DFT results

compound; space group; system; method; remark; electron effective mass [electron masses]
monoclinic C₆H₉N₃S₂; P2₁, No. 4; +2.4% biaxial strain in (001), no Poisson relaxation; r2SCAN-L; -; 3.08
BaPb2P2O8; R3m; -; LAK; -; 0.92
triclinic C₁₈H₁₀Cl₂; P-1, No. 2; under an applied pressure of 4 GPa; HSE06+D3(BJ); doubtful; 3.96
chalcopyrite GaLiTe₂; I-42d, No. 122; -; PBEsol; doubtful; 0.50
monoclinic Sc₂Cu₂SiGeSe₈; C2, No. 5; -; r²SCAN; -; 1.15
orthorhombic Zn₅MgS₆; C222, No. 21; under uniaxial strain of -3% in the [001] direction, other dimensions fixed; r²SCAN; -; 0.21
tetragonal CdRb₂GeO₄; I-4, No. 82; -; LDA; -; 0.35
C12H12S4; P21/c; at 3 GPa; r2SCAN+D3(BJ); -; 6.29
monoclinic Al₆AsP₅; Cm, No. 8; -1% [001] uniaxial strain; r²SCAN; -; 0.32
tetragonal CO₂; P4₂/mnm, No. 136; -; optB88-vdW; -; 0.77
triclinic C₁₃H₁₂Cl₂N₂OZn; P-1, No. 2; -; HSE06+D3; doubtful; 5.75
triclinic SnHfLi₄Na₄O₈; P-1, No. 2; -; PBEsol; -; 0.45